First-principles data

1. monoclinic Y(CN2)F (space group P2_1/m, no. 11), O_F defect: r2SCAN with HSE06 band edges (remark: further charges may be stable) no. of unpaired e⁻ (charge 0) 1, no. of unpaired e⁻ (charge -1) 0.00
2. trigonal elemental selenium, Br_Se defect: r2SCAN+rVV10 with HSE06 band edges no. of unpaired e⁻ (charge +1) 0.00, no. of unpaired e⁻ (charge 0) 1, no. of unpaired e⁻ (charge -1) 0.00
3. Cu3PSe2S2 (space group Pmn21), Mg on Cu's site, site 2a at 0 0.17 0: r2SCAN with HSE06 band edges no. of unpaired e⁻ (charge +1) 0.00, no. of unpaired e⁻ (charge 0) 1
4. monoclinic La4N2Se3 (space group C2/c, no. 15), Mg_La defect, Wyck. 8f, x/a = 0.16, y/b = 0.42, z/c = 0.57: r2SCAN+rVV10 with HSE06 band edges no. of unpaired e⁻ (charge +3) 0.00, no. of unpaired e⁻ (charge +2) 1, no. of unpaired e⁻ (charge +1) 0.00, no. of unpaired e⁻ (charge -1) 0.00
5. clinopyroxene magnesium metagermanate, H_i defect: r2SCAN with HSE06 band edges no. of unpaired e⁻ (charge +1) 0.00, no. of unpaired e⁻ (charge 0) 1, no. of unpaired e⁻ (charge -1) 0.00
6. polar orthorhombic zirconium oxide, Cu_Zr defect: r2SCAN with HSE06 band edges (remark: further charges may be stable) no. of unpaired e⁻ (charge +3) 0.00, no. of unpaired e⁻ (charge +1) 2, no. of unpaired e⁻ (charge -1) 2, no. of unpaired e⁻ (charge -2) 1, no. of unpaired e⁻ (charge -3) 0.00
7. trigonal Ba2(BO3)Br (space group P-3m1, no. 164), O_i defect: r2SCAN with HSE06 band edges (remark: further charges may be stable) no. of unpaired e⁻ (charge 0) 0.00, no. of unpaired e⁻ (charge -1) 1, no. of unpaired e⁻ (charge -2) 0.00
8. orthorhombic Ag2O3 (disilver trioxide) (space group Fdd2, no. 43), F_O defect, 8a site at (0, 0, 0.09): r2SCAN with HSE06 band edges (remark: further charges may be stable) no. of unpaired e⁻ (charge +1) 0.00, no. of unpaired e⁻ (charge 0) 1
9. α-Si3N4 (space group P31c), P on N's site, site 6c at 0.0 0.69 0.04: r2SCAN with HSE06 band edges no. of unpaired e⁻ (charge +2) 0.00, no. of unpaired e⁻ (charge +1) 1, no. of unpaired e⁻ (charge 0) 0.00, no. of unpaired e⁻ (charge -2) 0.00
10. CNAS (Ca3Al3NbSi2O14), H_i defect: r2SCAN with HSE06 band edges no. of unpaired e⁻ (charge +1) 0.00, no. of unpaired e⁻ (charge 0) 1, no. of unpaired e⁻ (charge -1) 0.00
11. tetragonal Al2CS (space group I-42d, no. 122), V_Al defect: r2SCAN with HSE06 band edges (remark: further charges may be stable) no. of unpaired e⁻ (charge +3) 0.00, no. of unpaired e⁻ (charge +2) 1, no. of unpaired e⁻ (charge +1) 0.00, no. of unpaired e⁻ (charge -1) 2
12. ZnTe (space group P63mc), Zn vacancy, site 2b at 1/3 2/3 0.12: r2SCAN+rVV10 with HSE06 band edges (remark: further charges may be stable) no. of unpaired e⁻ (charge -1) 1, no. of unpaired e⁻ (charge -2) 0.00
13. Nb3SBr7 (space group P3m1), Te on Br's site, site 3d at 0.83 0.17 0.73: r2SCAN+rVV10 with HSE06 band edges no. of unpaired e⁻ (charge +1) 0.00, no. of unpaired e⁻ (charge 0) 1, no. of unpaired e⁻ (charge -1) 0.00
14. triclinic Al11O15N (space group P1, no. 1), F_O defect, 1a site at (0.5, 1.0, 0.25): r2SCAN with HSE06 band edges (remark: further charges may be stable) no. of unpaired e⁻ (charge +1) 0.00, no. of unpaired e⁻ (charge 0) 1
15. monoclinic NaPbB5O9 (space group P2_1/c, no. 14), Na_Pb defect: r2SCAN with HSE06 band edges (remark: further charges may be stable) no. of unpaired e⁻ (charge 0) 1, no. of unpaired e⁻ (charge -1) 0.00
16. monoclinic Li2O2 (dilithium peroxide) (space group C2/m, no. 12), F_O defect: r2SCAN with HSE06 band edges (remark: further charges may be stable) no. of unpaired e⁻ (charge 0) 1, no. of unpaired e⁻ (charge -1) 0.00
17. rhombohedral Na3Ag3W2O6F6 (space group R-3, no. 148), N_O defect: r2SCAN with HSE06 band edges no. of unpaired e⁻ (charge +1) 2, no. of unpaired e⁻ (charge 0) 1, no. of unpaired e⁻ (charge -1) 0.00
18. monoclinic CuInW2O8 (space group C2/c, no. 15), In_W defect: r2SCAN with HSE06 band edges (remark: further charges may be stable) no. of unpaired e⁻ (charge -2) 1, no. of unpaired e⁻ (charge -3) 0.00
19. La3GaO6 (space group Cmc21), N on O's site, site 4a at 0 0.45 0.7: r2SCAN with HSE06 band edges no. of unpaired e⁻ (charge +3) 2, no. of unpaired e⁻ (charge +2) 1, no. of unpaired e⁻ (charge +1) 0.00, no. of unpaired e⁻ (charge 0) 1, no. of unpaired e⁻ (charge -1) 0.00
20. tetragonal Sr4SbAsO (space group I4mm, no. 107), As_O defect: r2SCAN+rVV10 with HSE06 band edges no. of unpaired e⁻ (charge +2) 1, no. of unpaired e⁻ (charge +1) 0.00, no. of unpaired e⁻ (charge 0) 1, no. of unpaired e⁻ (charge -1) 0.00
21. alpha-cadmium diphosphide, V_P defect, 4a site at (0.01, 0.73, 0.15): r2SCAN with HSE06 band edges no. of unpaired e⁻ (charge +1) 0.00, no. of unpaired e⁻ (charge 0) 1, no. of unpaired e⁻ (charge -1) 0.00, no. of unpaired e⁻ (charge -2) 1, no. of unpaired e⁻ (charge -3) 0.00
22. yavapaiite-type BaGe(PO4)2, O_i defect: r2SCAN with HSE06 band edges (remark: further charges may be stable) no. of unpaired e⁻ (charge +1) 1, no. of unpaired e⁻ (charge 0) 0.00, no. of unpaired e⁻ (charge -2) 0.00
23. orthorhombic GaAl3N4 (space group Pmn2_1, no. 31), N_i defect: r2SCAN with HSE06 band edges no. of unpaired e⁻ (charge +2) 1, no. of unpaired e⁻ (charge +1) 2, no. of unpaired e⁻ (charge 0) 1, no. of unpaired e⁻ (charge -1) 0.00
24. monoclinic K4Na2Si6O15 (space group C2/c, no. 15), V_Na defect: r2SCAN with HSE06 band edges no. of unpaired e⁻ (charge 0) 1, no. of unpaired e⁻ (charge -1) 0.00